## (100)-oriented Ag2LaSn2 surface in I4/mmm, t_film = 6.8 Å
DFT-PBEsol results
workfunction: 3.92 eV

## Mg3YCu3 in P63/m, (0001) surface, 4.4 Å film
SOGGA results
workfunction: 4.00 eV

## (001)-oriented Sc3Se surface in Cmcm, t_film = 8.5 Å
DFT-r2SCAN results
workfunction: 3.13 eV

## La2Pt6Zn, (0001) slab, ca. 12 Å thick, in the ordered crystal's own setting, outermost Pt sites occupied by Pd
DFT-HSE06 results
remark: doubtful
workfunction: 4.48 eV

## LaAuGe in P-6m2, (11-20) surface, 4.4 Å film
r²SCAN+SOC results
workfunction: 3.68 eV

## (111)-oriented BCo6Ti2 surface in Fm-3m, t_film = 8.4 Å
DFT-r2SCAN results
remark: doubtful
workfunction: 5.18 eV

## TaMnTe2, neutral Mn vacancy in a sheet, 32-atom cell
DFT-PBEsol results
workfunction: 4.33 eV

## (101)-oriented NiRu4Y5 surface in P4/mmm, t_film = 13.2 Å
DFT-r2SCAN results
workfunction: 3.19 eV

## SrPtCuAs2 in P4/nmm, (100) surface, 8.7 Å film
N12 results
workfunction: 3.59 eV

## (11-20)-oriented BiNiSn surface in R-3m, t_film = 8.5 Å
HSE12s results
workfunction: 4.45 eV

## B19 MoRh in Pmma, (001) surface, 14.3 Å film
optB88-vdW results
workfunction: 5.18 eV

## SbScSe, (110) slab, ca. 11 Å thick, in the ordered crystal's own setting, outermost Sc sites occupied by Y
DFT-HSE06 results
workfunction: 3.32 eV